* 8-layer MoS2 with AbA BcB CaC AbA BcB CaC AbA BcB stacking, stacking written from the bottom layer up, anion sites capitalized: HSE06 on r²SCAN+rVV10 geometries (remark: not checked against measurements) VBM weight on layer 6 from the bottom 31 %, VBM weight on layer 7 from the bottom 40 %, VBM weight on layer 8 from the bottom 14 %, E_CBM at K w.r.t. the vacuum above the top surface -4.575 eV, projected weight of the lowest-energy conduction band state on layer 1 from the bottom 100 %, projected weight of the lowest-energy conduction band state on layer 2 from the bottom 0.00 %